Relaxed structures from a DFT study of interstitial O near the interface of monoclinic HfO2(001) on amorphous SiO2

They can include metastable forms and reference structures, such as a clean host or a free molecule. Learned potentials proposed many of the starting structures, and made any amorphous part.

A periodic cell (Hf50O179Si39, charge +2), relaxed in r2SCAN:
268
Lattice="11.4649 0 0 0.1224 11.5557 0 0 0 26.6217" pbc="T T T"
O 0.564 4.043 0.047
O 10.555 1.801 0.083
O 1.084 6.715 0.098
O 2.887 8.598 0.121
O 8.079 8.757 0.119
O 3.504 11.257 0.117
O 6.045 4.14 0.28
O 2.75 2.223 0.477
O 9.643 5.222 0.513
O 0.588 9.282 0.501
O 7.47 0.272 0.595
Hf 5.696 11.398 0.692
O 5.512 6.992 0.756
Hf 3.611 6.771 0.976
Hf 10.025 9.136 1.088
Hf 0.796 2.215 1.239
Hf 7.683 4.519 1.169
Hf 9.115 0.851 1.39
Hf 4.674 3.152 1.369
Hf 0.114 5.563 1.545
Hf 2.42 10.079 1.576
O 3.588 4.884 1.743
Hf 6.86 7.998 1.698
O 1.21 0.295 1.807
O 8.289 2.723 1.759
O 10.566 7.343 1.899
O 5.9 9.737 1.915
O 5.466 1.433 2.356
O 7.761 6.163 2.441
O 10.138 10.716 2.394
O 0.905 3.769 2.539
O 3.316 8.341 2.58
O 10.813 1.741 2.745
O 6.281 4.03 2.798
O 1.663 6.287 2.776
O 8.627 8.699 2.759
O 3.862 10.946 2.802
O 3.518 2.84 3.226
O 10.356 5.138 3.232
O 8.147 0.58 3.271
O 1.239 9.72 3.276
O 5.911 7.581 3.495
Hf 0.232 0.012 3.676
Hf 7.135 2.316 3.675
Hf 2.609 4.624 3.684
Hf 9.492 6.964 3.705
Hf 4.851 9.348 3.767
Hf 3.979 1.05 4.038
Hf 1.781 7.92 4.133
Hf 8.654 10.331 4.127
Hf 10.86 3.36 4.152
Hf 6.32 5.679 4.166
O 1.946 0.778 4.424
O 8.852 3.051 4.487
O 4.316 5.401 4.457
O 11.223 7.585 4.524
O 6.659 10.037 4.479
O 5.872 1.325 5.03
O 1.313 3.637 5.099
O 8.228 5.933 5.103
O 10.548 10.559 5.05
O 3.658 8.25 5.169
O 11.156 1.475 5.34
O 6.599 3.788 5.373
O 2.058 6.081 5.398
O 8.949 8.389 5.382
O 4.377 10.726 5.366
O 3.601 2.039 5.913
O 1.37 8.954 5.939
O 8.279 11.312 5.944
O 10.498 4.379 5.961
O 5.96 6.583 6.052
Hf 1.596 1.741 6.294
Hf 8.481 4.059 6.343
Hf 10.848 8.623 6.339
Hf 6.277 10.964 6.318
Hf 3.932 6.358 6.369
Hf 9.912 0.426 6.719
Hf 5.325 2.751 6.714
Hf 0.774 5.061 6.782
Hf 7.703 7.348 6.788
Hf 3.113 9.654 6.755
O 2.127 11.437 7.043
O 8.97 2.242 7.13
O 4.36 4.53 7.129
O 6.71 9.121 7.106
O 11.307 6.851 7.217
O 6.213 1.05 7.664
O 1.656 3.354 7.714
O 10.886 10.275 7.651
O 8.576 5.652 7.767
O 4.004 7.948 7.775
O 4.78 10.518 7.944
O 0.099 1.298 7.952
O 7.014 3.629 7.99
O 2.442 5.919 8.036
O 9.353 8.196 8.035
O 8.839 0.091 8.532
O 4.288 2.435 8.547
O 11.159 4.712 8.63
O 2.026 9.306 8.555
O 6.67 7.035 8.694
Hf 7.912 1.878 8.908
Hf 5.669 8.803 8.949
Hf 1.083 11.121 8.881
Hf 3.326 4.202 8.965
Hf 10.229 6.516 9.065
Hf 4.702 0.598 9.289
Hf 0.156 2.895 9.375
Hf 7.101 5.203 9.434
Hf 2.494 7.53 9.446
Hf 9.386 9.833 9.358
O 2.701 0.272 9.655
O 7.396 9.548 9.721
O 9.636 2.45 9.877
O 5.09 4.897 9.861
O 0.519 7.118 9.919
O 11.274 10.113 10.222
O 6.592 0.838 10.259
O 2.03 3.163 10.303
O 8.965 5.389 10.41
O 4.418 7.735 10.413
O 0.455 0.992 10.543
O 7.329 3.296 10.536
O 5.143 10.225 10.518
O 2.818 5.595 10.636
O 9.669 7.933 10.731
O 4.315 1.602 11.085
O 8.973 10.959 11.138
O 2.108 8.796 11.165
O 11.264 3.853 11.287
Hf 2.311 1.202 11.526
O 6.713 6.102 11.534
Hf 9.213 3.634 11.602
Hf 4.715 5.9 11.646
Hf 7.062 10.485 11.594
Hf 11.541 8.286 11.709
Hf 10.622 0.012 11.843
Hf 6.133 2.199 11.804
Hf 3.91 9.43 11.925
Hf 1.583 4.565 12.005
O 7.491 8.752 12.347
O 3.02 11.094 12.302
Hf 8.406 7.03 12.367
O 4.994 3.843 12.497
O 1.479 6.944 12.569
O 10.972 9.859 12.722
O 9.645 1.667 12.809
O 2.531 2.877 12.849
O 7.214 0.679 12.88
O 7.617 3.085 13.048
O 4.038 7.686 13.038
O 0.726 0.648 13.132
O 9.383 4.952 13.1
O 5.456 10.506 13.086
O 10.483 7.112 13.171
O 3.263 5.387 13.263
O 4.764 1.575 13.616
Si 3.989 3.079 13.561
O 0.535 4.925 13.645
Si 2.731 6.882 13.625
Si 8.252 1.716 13.662
Si 10.59 5.637 13.957
Si 5.035 0.034 14.266
O 1.59 9.815 14.259
O 8.095 6.957 14.351
Si 0.845 11.293 14.469
O 10.794 11.055 15.042
O 3.87 3.521 15.06
O 2.28 7.397 15.086
O 3.93 10.992 15.083
O 8.203 1.685 15.279
O 6.153 0.236 15.392
O 10.422 5.397 15.546
Si 1.581 8.797 15.544
O 8.931 9.165 15.531
O 1.546 0.421 15.701
Si 8.236 7.7 15.774
O 11.487 8.649 15.923
Si 10.333 9.808 15.994
Si 6.891 1.387 16.246
Si 2.907 11.114 16.32
O 5.987 2.734 16.414
O 6.771 7.837 16.413
Si 4.599 3.586 16.494
O 2.41 9.599 16.693
O 4.784 5.162 16.772
O 9.078 6.954 16.966
Si 10.282 5.885 17.093
O 3.525 2.974 17.517
O 10.235 10.362 17.487
O 3.437 0.322 17.566
O 0.203 6.576 17.559
O 7.21 0.788 17.707
O 4.579 7.71 17.662
Si 6.089 8.32 17.786
O 6.332 9.907 17.837
Si 4.225 6.145 17.942
O 2.65 5.967 18.153
O 10.01 4.744 18.251
Si 3.082 1.691 18.377
O 1.505 1.691 18.689
Si 7.037 11.076 18.709
Si 1.233 6.377 18.787
Si 10.068 10.594 19.067
O 6.668 7.719 19.194
O 5.028 5.66 19.258
O 8.47 10.679 19.368
O 10.738 0.382 19.466
O 1.381 7.742 19.619
O 3.989 1.736 19.695
Si 10.713 4.409 19.714
Si 0.386 1.482 19.848
O 0.652 5.219 19.752
O 10.762 9.375 19.885
O 5.943 11.365 19.857
O 11.026 2.855 19.969
Si 6.169 6.455 20.072
O 7.422 5.504 20.381
O 1.816 10.165 20.435
Si 0.747 8.938 20.472
Si 4.827 0.774 20.677
O 9.807 4.854 20.99
O 1.191 1.035 21.207
O 5.848 1.682 21.523
O 5.467 6.826 21.502
Si 8.334 4.986 21.607
Si 2.205 11.267 21.572
O 3.811 11.549 21.554
O 5.194 4.178 21.936
O 0.568 8.501 22.032
O 7.729 3.56 22.148
Si 6.219 2.99 22.358
Si 4.994 5.673 22.531
O 8.268 6.08 22.836
O 1.744 10.63 23.015
O 3.507 5.826 23.085
Si 0.785 9.352 23.384
O 6 2.511 23.904
O 5.903 5.736 23.878
O 10.834 9.841 23.968
Si 7.303 6.456 24.095
O 10.074 0.698 24.341
O 0.101 2.779 24.392
O 1.621 4.87 24.358
O 7.058 8.022 24.385
Si 3.175 5.194 24.544
O 8.29 10.292 24.469
O 3.51 1.358 24.582
O 1.37 8.419 24.578
O 10.525 5.1 24.701
O 9.706 7.5 24.669
Si 9.795 10.741 24.776
Si 4.746 2.413 24.889
O 3.995 3.842 24.929
Si 0.364 4.225 25.046
Si 11.175 1.467 25.2
Si 7.318 9.319 25.327
O 7.959 5.787 25.468
O 1.137 0.788 25.685
Si 9.573 5.949 25.656
O 3.443 6.215 25.73
O 6.005 10.101 25.799
Si 2.754 0.982 25.966
O 10.235 7.524 25.985
Si 1.408 8.211 26.167
O 5.189 1.804 26.356
O 9.963 10.736 26.4

A periodic cell (Hf50O179Si39, charge +2, net moment 2 μB), relaxed in r2SCAN:
268
Lattice="11.4649 0 0 0.1224 11.5557 0 0 0 26.6217" pbc="T T T"
O 0.564 4.045 0.045
O 10.515 1.813 0.111
O 1.048 6.702 0.105
O 2.87 8.588 0.118
O 8.038 8.792 0.127
O 3.465 11.258 0.11
O 6.042 4.125 0.303
O 2.751 2.228 0.493
O 0.563 9.249 0.531
O 7.47 0.228 0.613
O 9.612 5.123 0.553
O 5.532 6.975 0.748
Hf 5.685 11.387 0.675
Hf 3.63 6.76 0.941
Hf 10.002 9.124 1.083
Hf 0.78 2.202 1.24
Hf 7.637 4.478 1.25
Hf 9.097 0.837 1.414
Hf 4.646 3.134 1.372
Hf 0.139 5.564 1.567
Hf 2.407 10.068 1.579
O 3.579 4.886 1.748
Hf 6.849 8.001 1.705
O 1.19 0.284 1.806
O 8.256 2.685 1.8
O 10.508 7.303 1.868
O 5.86 9.724 1.905
O 5.45 1.425 2.363
O 10.124 10.699 2.39
O 0.902 3.753 2.544
O 7.745 6.157 2.464
O 3.298 8.328 2.582
O 10.802 1.732 2.753
O 6.262 4.017 2.832
O 1.638 6.275 2.803
O 8.613 8.688 2.763
O 3.838 10.938 2.809
O 3.508 2.832 3.233
O 10.355 5.128 3.249
O 8.14 0.562 3.296
O 1.233 9.716 3.289
O 5.892 7.573 3.501
Hf 0.22 0.001 3.682
Hf 7.12 2.293 3.7
Hf 2.6 4.613 3.693
Hf 9.478 6.948 3.706
Hf 4.829 9.337 3.769
Hf 3.965 1.037 4.043
Hf 1.772 7.914 4.143
Hf 8.64 10.309 4.138
Hf 10.849 3.349 4.16
Hf 6.305 5.679 4.184
O 1.933 0.771 4.427
O 8.84 3.044 4.495
O 4.304 5.39 4.469
O 11.209 7.59 4.514
O 6.641 10.029 4.477
O 5.856 1.302 5.043
O 1.303 3.625 5.106
O 8.217 5.921 5.114
O 10.538 10.546 5.055
O 3.648 8.237 5.179
O 11.145 1.462 5.346
O 6.587 3.769 5.388
O 2.045 6.069 5.409
O 8.933 8.376 5.383
O 4.359 10.71 5.374
O 3.589 2.025 5.92
O 10.487 4.362 5.973
O 1.362 8.933 5.961
O 8.267 11.285 5.957
O 5.948 6.567 6.066
Hf 1.585 1.726 6.299
Hf 10.835 8.612 6.341
Hf 6.262 10.948 6.323
Hf 8.468 4.048 6.352
Hf 3.919 6.344 6.377
Hf 9.9 0.414 6.723
Hf 5.315 2.734 6.723
Hf 0.76 5.046 6.789
Hf 7.695 7.337 6.795
Hf 3.105 9.639 6.77
O 2.112 11.418 7.048
O 8.957 2.229 7.13
O 4.346 4.513 7.134
O 6.687 9.1 7.103
O 11.295 6.838 7.218
O 6.204 1.034 7.67
O 1.648 3.34 7.719
O 10.881 10.261 7.658
O 8.565 5.64 7.776
O 3.993 7.929 7.785
O 0.089 1.286 7.955
O 7.003 3.618 7.999
O 2.431 5.902 8.043
O 9.343 8.188 8.025
O 4.77 10.505 7.953
O 8.84 0.089 8.533
O 4.285 2.421 8.557
O 11.16 4.703 8.646
O 2.037 9.296 8.603
O 6.665 7.028 8.708
Hf 7.908 1.87 8.913
Hf 1.074 11.111 8.887
Hf 3.32 4.181 8.966
Hf 5.662 8.791 8.956
Hf 10.222 6.511 9.07
Hf 4.7 0.586 9.299
Hf 0.151 2.878 9.379
Hf 7.096 5.192 9.442
Hf 2.481 7.494 9.444
Hf 9.378 9.825 9.353
O 2.699 0.258 9.655
O 7.387 9.565 9.7
O 9.631 2.443 9.879
O 5.072 4.896 9.865
O 0.505 7.119 9.929
O 11.272 10.097 10.235
O 6.589 0.839 10.262
O 2.039 3.125 10.301
O 8.964 5.382 10.413
O 4.398 7.725 10.43
O 0.453 0.973 10.541
O 7.325 3.293 10.541
O 5.146 10.217 10.528
O 2.786 5.577 10.646
O 9.634 7.945 10.704
O 4.316 1.577 11.103
O 8.973 10.965 11.127
O 2.096 8.759 11.204
O 11.276 3.802 11.303
Hf 2.31 1.162 11.534
O 6.701 6.083 11.537
Hf 9.217 3.634 11.609
Hf 4.707 5.902 11.648
Hf 7.075 10.483 11.59
Hf 11.474 8.343 11.701
Hf 6.131 2.198 11.805
Hf 10.61 0.03 11.855
Hf 1.609 4.492 11.996
Hf 3.964 9.439 11.967
O 7.465 8.749 12.337
O 2.991 11.05 12.293
Hf 8.377 7.038 12.375
O 4.968 3.834 12.504
O 1.534 7.209 12.596
O 10.937 9.891 12.748
O 9.638 1.675 12.817
O 7.214 0.684 12.884
O 2.531 2.84 12.873
O 0.72 0.66 13.14
O 7.609 3.093 13.052
O 9.421 4.94 13.096
O 10.458 7.144 13.137
O 4.111 7.695 13.079
O 5.469 10.505 13.096
O 3.222 5.436 13.232
O 4.77 1.557 13.639
Si 3.994 3.043 13.575
O 0.591 5.079 13.563
Si 8.245 1.726 13.669
Si 2.772 6.939 13.652
Si 10.611 5.677 13.927
Si 5.054 0.02 14.287
O 8.097 6.933 14.345
O 1.597 9.838 14.282
Si 0.853 11.312 14.484
O 3.872 3.539 15.055
O 2.324 7.424 15.123
O 3.951 10.962 15.095
O 10.813 11.07 15.083
O 8.206 1.696 15.284
O 6.17 0.232 15.41
O 10.485 5.419 15.517
O 8.949 9.149 15.509
Si 1.591 8.817 15.561
O 1.581 0.458 15.691
Si 8.244 7.687 15.756
O 11.496 8.641 15.917
Si 10.34 9.798 15.995
Si 6.9 1.394 16.257
Si 2.92 11.131 16.324
O 5.99 2.74 16.41
O 6.782 7.84 16.398
Si 4.61 3.607 16.487
O 4.797 5.186 16.744
O 2.396 9.632 16.721
O 9.082 6.931 16.946
Si 10.307 5.887 17.067
O 3.54 3.004 17.52
O 10.224 10.318 17.499
O 3.475 0.348 17.552
O 0.204 6.602 17.564
O 7.228 0.801 17.718
O 4.597 7.731 17.655
Si 6.116 8.323 17.775
O 6.382 9.906 17.838
Si 4.232 6.165 17.916
O 2.657 5.988 18.116
O 10.051 4.723 18.209
Si 3.118 1.71 18.375
O 1.544 1.695 18.693
Si 7.068 11.081 18.715
Si 1.247 6.388 18.775
Si 10.091 10.59 19.074
O 5.021 5.66 19.233
O 6.694 7.7 19.173
O 10.777 0.378 19.437
O 8.498 10.699 19.39
O 1.406 7.743 19.62
O 4.035 1.754 19.685
Si 10.741 4.4 19.679
O 0.677 5.215 19.729
Si 0.417 1.478 19.842
O 10.793 9.384 19.906
O 5.961 11.357 19.853
O 11.055 2.85 19.959
Si 6.18 6.435 20.04
O 7.415 5.455 20.331
O 1.857 10.165 20.436
Si 0.783 8.942 20.475
Si 4.865 0.787 20.669
O 9.819 4.851 20.941
O 1.213 1.028 21.206
O 3.723 0.017 21.55
O 5.903 1.687 21.503
O 5.49 6.814 21.473
Si 8.349 4.987 21.559
Si 2.245 11.271 21.569
O 5.216 4.167 21.939
O 0.615 8.505 22.037
O 7.756 3.579 22.164
Si 6.251 2.988 22.36
Si 5.023 5.671 22.515
O 8.298 6.129 22.743
O 1.814 10.627 23.019
O 3.54 5.821 23.078
Si 0.802 9.389 23.372
O 5.956 5.763 23.842
O 10.843 9.974 23.837
O 6.015 2.482 23.897
Si 7.354 6.502 24.013
O 1.671 4.81 24.338
O 10.011 0.75 24.372
O 11.463 2.836 24.399
O 7.1 8.054 24.356
Si 3.215 5.186 24.537
O 8.27 10.339 24.463
O 3.498 1.372 24.584
O 9.681 7.866 24.648
O 1.285 8.447 24.605
O 10.599 5.225 24.7
Si 9.787 10.763 24.745
Si 4.76 2.4 24.885
O 4.048 3.845 24.933
Si 0.389 4.255 25.047
Si 11.12 1.516 25.216
Si 7.304 9.352 25.318
O 8.021 5.815 25.364
O 1.108 0.873 25.695
Si 9.573 5.828 25.736
O 3.459 6.217 25.711
O 5.974 10.118 25.768
O 10.059 7.484 25.889
Si 2.739 0.999 25.967
Si 1.387 8.192 26.186
O 5.188 1.785 26.355
O 9.991 10.688 26.362

A periodic cell (Hf50O179Si39, net moment 2 μB), relaxed in r2SCAN:
268
Lattice="11.4649 0 0 0.1224 11.5557 0 0 0 26.6217" pbc="T T T"
O 0.562 4.088 0.039
O 10.531 1.853 0.097
O 2.903 8.672 0.076
O 8.023 8.817 0.118
O 3.481 11.321 0.09
O 1.237 6.75 0.219
O 6.111 4.177 0.273
O 2.772 2.293 0.473
O 9.688 5.338 0.497
O 0.612 9.336 0.523
O 7.469 0.286 0.598
O 5.48 7.046 0.741
Hf 5.696 11.419 0.679
Hf 3.561 6.795 0.919
Hf 7.761 4.558 1.141
Hf 10.021 9.097 1.051
Hf 0.801 2.258 1.224
Hf 9.124 0.852 1.392
Hf 4.725 3.21 1.367
Hf 0.119 5.607 1.55
Hf 2.426 10.114 1.551
O 3.606 4.92 1.732
Hf 6.843 8.007 1.679
O 1.214 0.337 1.781
O 8.317 2.752 1.757
O 5.891 9.758 1.893
O 10.653 7.4 2.008
O 5.484 1.467 2.347
O 7.768 6.187 2.43
O 10.144 10.737 2.399
O 0.913 3.803 2.53
O 3.306 8.373 2.557
O 10.825 1.773 2.738
O 8.632 8.709 2.74
O 6.297 4.057 2.79
O 1.671 6.295 2.826
O 3.878 10.985 2.776
O 3.538 2.871 3.211
O 10.343 5.151 3.226
O 8.149 0.603 3.266
O 1.255 9.757 3.27
O 5.912 7.603 3.49
Hf 0.234 0.033 3.657
Hf 7.147 2.345 3.662
Hf 2.623 4.649 3.684
Hf 9.508 6.994 3.713
Hf 4.851 9.372 3.745
Hf 3.99 1.081 4.019
Hf 10.869 3.386 4.143
Hf 1.784 7.949 4.12
Hf 8.671 10.348 4.103
Hf 6.33 5.702 4.153
O 1.955 0.807 4.407
O 8.864 3.068 4.487
O 4.331 5.415 4.459
O 6.667 10.058 4.456
O 11.237 7.579 4.564
O 5.881 1.349 5.018
O 10.558 10.58 5.041
O 1.321 3.661 5.09
O 8.232 5.951 5.102
O 3.663 8.27 5.15
O 11.165 1.495 5.334
O 4.386 10.748 5.345
O 6.61 3.809 5.368
O 2.077 6.101 5.414
O 8.961 8.412 5.377
O 3.609 2.069 5.896
O 1.375 8.991 5.917
O 8.289 11.331 5.924
O 10.508 4.406 5.955
O 5.97 6.608 6.043
Hf 1.606 1.759 6.281
Hf 8.491 4.077 6.337
Hf 10.862 8.638 6.342
Hf 6.287 10.982 6.296
Hf 3.942 6.375 6.37
Hf 9.921 0.44 6.706
Hf 5.332 2.771 6.706
Hf 3.117 9.671 6.737
Hf 0.787 5.083 6.781
Hf 7.711 7.365 6.781
O 2.15 11.466 7.035
O 8.982 2.258 7.122
O 4.378 4.551 7.13
O 6.726 9.143 7.094
O 11.329 6.875 7.231
O 6.222 1.069 7.648
O 10.893 10.296 7.639
O 1.666 3.371 7.704
O 8.588 5.67 7.761
O 4.016 7.973 7.759
O 0.112 1.308 7.946
O 4.793 10.538 7.928
O 7.027 3.645 7.984
O 2.458 5.934 8.038
O 9.363 8.21 8.032
O 8.837 0.1 8.514
O 4.29 2.447 8.534
O 2.019 9.315 8.504
O 11.167 4.723 8.619
O 6.677 7.05 8.679
Hf 7.922 1.891 8.896
Hf 5.676 8.822 8.938
Hf 1.099 11.129 8.873
Hf 3.333 4.224 8.97
Hf 10.242 6.53 9.066
Hf 4.714 0.614 9.279
Hf 0.173 2.91 9.368
Hf 7.112 5.222 9.43
Hf 2.505 7.569 9.449
Hf 9.392 9.849 9.351
O 2.718 0.264 9.664
O 7.404 9.547 9.72
O 9.648 2.452 9.862
O 5.106 4.905 9.854
O 0.541 7.116 9.916
O 6.603 0.85 10.242
O 11.272 10.14 10.198
O 2.037 3.186 10.298
O 8.976 5.393 10.4
O 4.441 7.745 10.388
O 0.471 1.004 10.543
O 7.342 3.305 10.529
O 5.146 10.242 10.508
O 2.841 5.612 10.633
O 9.702 7.928 10.727
O 4.328 1.625 11.07
O 2.121 8.853 11.106
O 8.978 10.967 11.132
O 11.265 3.878 11.258
Hf 2.324 1.216 11.528
O 6.726 6.124 11.516
Hf 9.226 3.635 11.587
Hf 4.72 5.927 11.627
Hf 7.071 10.464 11.598
Hf 0.126 8.259 11.709
Hf 6.143 2.202 11.788
Hf 10.763 11.544 11.827
Hf 3.866 9.473 11.897
Hf 1.567 4.598 12.03
Hf 8.427 7.034 12.371
O 7.542 8.765 12.369
O 3.037 11.151 12.354
O 5.018 3.857 12.484
O 1.476 6.884 12.565
O 11.009 9.843 12.706
O 9.65 1.663 12.792
O 2.549 2.894 12.845
O 7.219 0.674 12.872
O 7.617 3.08 13.045
O 4.018 7.722 13.004
O 0.704 0.661 13.146
O 9.372 4.937 13.092
O 5.47 10.506 13.08
O 10.499 7.076 13.172
O 3.301 5.399 13.269
Si 4.008 3.102 13.541
O 4.784 1.593 13.609
Si 8.259 1.711 13.642
Si 2.727 6.89 13.588
O 0.496 4.788 13.66
Si 10.605 5.588 13.941
Si 5.036 0.041 14.237
O 1.602 9.817 14.259
O 8.087 6.922 14.351
Si 0.838 11.287 14.461
O 3.9 3.528 15.051
O 2.301 7.397 15.069
O 3.935 11.013 15.077
O 10.793 11.03 15.051
O 8.209 1.677 15.265
O 6.147 0.234 15.382
O 10.421 5.391 15.543
Si 1.599 8.788 15.529
O 8.943 9.126 15.531
O 1.534 0.407 15.709
Si 8.229 7.666 15.756
O 11.51 8.631 15.926
Si 10.341 9.774 15.987
Si 6.898 1.375 16.227
Si 2.907 11.107 16.304
O 5.999 2.724 16.431
O 6.764 7.827 16.4
Si 4.61 3.575 16.487
O 2.429 9.588 16.685
O 4.794 5.147 16.796
O 9.049 6.921 16.975
Si 10.266 5.866 17.079
O 3.523 2.958 17.501
O 10.23 10.313 17.49
O 3.431 0.305 17.566
O 0.168 6.574 17.581
O 7.224 0.765 17.687
O 4.579 7.698 17.668
Si 6.097 8.293 17.779
Si 4.21 6.137 17.944
O 6.338 9.88 17.852
O 2.63 5.972 18.127
O 10.013 4.7 18.225
Si 3.08 1.678 18.363
O 1.503 1.682 18.683
Si 7.042 11.065 18.697
Si 1.215 6.355 18.784
Si 10.066 10.56 19.063
O 6.682 7.667 19.174
O 4.978 5.657 19.284
O 8.47 10.669 19.37
O 10.748 0.345 19.451
O 3.979 1.73 19.687
Si 10.712 4.37 19.686
O 0.661 5.163 19.725
O 1.356 7.697 19.656
Si 0.386 1.451 19.839
O 5.947 11.373 19.84
O 10.746 9.345 19.898
O 11.013 2.816 19.963
Si 6.172 6.413 20.061
O 7.403 5.415 20.314
O 1.801 10.126 20.437
Si 0.726 8.904 20.496
Si 4.815 0.761 20.664
O 9.804 4.835 20.949
O 1.191 1 21.198
O 5.812 1.667 21.533
O 5.527 6.814 21.504
O 3.805 11.512 21.524
Si 8.319 4.918 21.551
Si 2.201 11.229 21.569
O 5.274 4.188 21.977
O 7.772 3.464 22.078
O 0.542 8.491 22.058
Si 6.254 2.956 22.364
Si 5.049 5.686 22.564
O 8.199 5.996 22.769
O 1.763 10.597 23.015
O 3.537 5.809 23.053
Si 0.772 9.344 23.412
O 6.066 2.479 23.908
O 5.924 5.81 23.922
O 10.843 9.9 23.971
Si 7.363 6.48 24.093
O 9.527 7.472 24.239
O 1.692 4.765 24.346
O 7.137 8.071 24.335
O 10.066 0.741 24.35
O 11.349 2.933 24.391
Si 3.222 5.193 24.531
O 8.302 10.349 24.482
O 3.539 1.404 24.571
O 1.334 8.398 24.598
O 10.656 5.391 24.728
Si 9.808 10.783 24.805
Si 4.798 2.428 24.89
O 4.096 3.871 24.902
Si 0.351 4.333 25.051
Si 11.12 1.583 25.198
Si 7.31 9.372 25.319
O 8.025 5.871 25.479
O 1.132 0.975 25.643
O 3.498 6.24 25.674
Si 9.643 6.226 25.672
O 5.982 10.156 25.744
Si 2.76 1.067 25.957
O 10.289 7.661 26.142
Si 1.398 8.237 26.2
O 5.216 1.832 26.36
O 9.977 10.78 26.423
